Simulation summary

[DFT-PBE] orthorhombic InSc6YN8 (#25), (001)-plane biaxial strain: +1.5%, cell clamped out of plane: average nearest-neighbor distance = 2.277 Å, shortest Sc–neighbor distance in the first coordination shell = 2.237 Å, distance from Sc to its farthest first-shell neighbor = 2.361 Å